{"formula": "Au₃Ag₆In₂", "case": "slab model of the (001) surface, ≈10-Å-thick layer with the outermost Ag substituted by Bi, indices in the ordered crystal's lattice basis", "xc": "mBEEF", "remark": "doubtful", "work function [eV]": 4.03}
{"formula": "HfZr₂", "sg": "No. 191", "xc": "r2SCAN", "electronic DOS in a window of about ±0.2 eV centered on the Fermi energy [states/eV per atom]": 0.707, "average Fermi velocity [10⁵ m/s]": 3.769}
{"formula": "Li₂ZnSi(0001) surface", "sg": "No. 194", "case": "slab thickness = 12.2 Å", "xc": "r2SCAN+D3(BJ)", "remark": "doubtful", "work function [eV]": 2.25}
{"formula": "KHO(010) surface", "sg": "No. 14", "case": "slab thickness = 5.9 Å", "xc": "r2SCAN+rVV10", "E_vac − E_CBM [eV]": 0.60}
{"formula": "In₂AlGaS₃Se", "case": "2D sheet", "xc": "PBEsol+D3", "remark": "doubtful: it includes the strain energy of another functional's geometry", "mixing energy relative to isostructural In₂Ga₂S₃Se and In₂Al₂S₃Se sheets [meV per atom]": 1.193}
{"formula": "Hf2PSe2", "sg": "R-3m", "case": "sheet, 3 layers", "xc": "r2SCAN", "remark": "doubtful", "work function [eV]": 5.20}
{"formula": "Ca₂ScTaO₆", "sg": "No. 225", "xc": "QSGW", "calculated electronic band gap [eV]": 6.27}
{"formula": "RhTeBr", "sg": "P21/m", "case": "sheet, 4 layers", "xc": "rVV10", "calculated electronic band gap [eV]": 0.28}
{"formula": "Ag₈Sn₃", "sg": "No. 12", "xc": "r2SCAN", "electronic DOS in a window of about ±0.4 eV centered on the Fermi energy [states/eV per atom]": 0.293}
{"formula": "Zr₆FeZn", "sg": "No. 12", "case": "neutral Zn vacancy, 32-atom supercell", "xc": "HSE06", "electronic DOS in a window of about ±0.4 eV centered on the Fermi energy [states/eV per atom]": 0.849, "electron spin polarization in an energy window around EF [%]": -4.23, "total magnetization of the cell [μB]": 3.776, "highest spin magnetic moment among all atomic sites [μB]": 2.482}
{"formula": "SrZrSbAsO8", "sg": "Cm", "xc": "SevenNet-l3i5+D3(BJ) (machine-learned potential)", "heat of formation [eV per atom]": -2.11}
{"formula": "Gd₆AsO₈", "sg": "No. 143", "case": "pair in the middle configuration", "xc": "HSE06", "calculated largest gap near EF [eV]": 0.291, "calculated E_gap (HOMO-LUMO) [eV]": 0.229, "total magnetization of the cell [μB]": 86, "highest spin magnetic moment among all atomic sites [μB]": 6.906}
{"formula": "MgVO₃(110) surface", "sg": "No. 63", "case": "slab thickness = 18.6 Å", "xc": "HSE06", "calculated electronic band gap [eV]": 3.51}
{"formula": "K₃NbO₂S₂", "sg": "No. 42", "xc": "r2SCAN", "mean atomic volume [A^3/atom]": 26.9}
{"formula": "Zr₂TiZn₃", "case": "slab model of the (101) surface, film thickness ~12 Å, {310}-oriented with respect to the parent cubic axes", "xc": "HSEsol", "electronic DOS in a window of about ±0.2 eV centered on the Fermi energy [states/eV per atom]": 0.666}
{"formula": "BaNiO₂", "case": "slab model of the (100) surface, approx. thickness 14 Å, Se instead of the outermost O", "xc": "HSE06", "total magnetic moment per atom [μ_B/atom]": 0.00}